First-principles data

1. LuCd, (110) film, about 13 Å thick: MS1 theoretical band gap 0.00 eV
2. Ag-Sn compound Ag₄Sn (space group I4/m), (110) face, 4.6 Å film: MS-PBEl theoretical band gap 0.00 eV
3. MgRuO₃ (magnesium ruthenium oxide) (space group P6₃22): GGA-PBEsol theoretical band gap 0.00 eV
4. BaC2 (space group C2/c): HSEsol theoretical band gap 3.16 eV
5. ZrHf₂S₄Se₂ (space group C2): MGGAC theoretical band gap 1.46 eV
6. Ba-Pt-Ni compound Ba₂PtNi (space group R3m), (11-20) face, 8.6 Å film: HSE theoretical band gap 0.00 eV
7. Hf₂NiSi₂ (hafnium nickel silicide) (space group P4/mbm): GGA-PBEsol theoretical band gap 0.00 eV
8. Sr-Sc-Zn compound SrSc₄Zn₅, thin film exposing the (110) face, about 7 Å thick (on the ordered crystal's own axes), with Na for the outermost Sr: r²SCAN theoretical band gap 0.00 eV
9. Pd₂AgSb (palladium silver antimonide), thin film exposing the (110) face, about 9 Å thick (on the ordered crystal's own axes): mBEEF theoretical band gap 0.00 eV
10. Ba5SeS3Te (space group Imm2): HSE theoretical band gap 2.61 eV
11. Sr-Ag-In compound Sr₃AgIn (space group Cmcm), (001) face, 8.5 Å film: HSE theoretical band gap 0.00 eV
12. La-Ir-Zn compound La₂Ir₆Zn (space group P-3m1): vdW-DF-cx theoretical band gap 0.00 eV